Calculated properties

Ga2AlAs2Sb [#44], -0.75% uniaxial strain parallel to [100] by PBEsol => E(ε) − E(0) 0.468 meV per atom, stress along the uniaxial loading direction (positive for tension) -0.755 GPa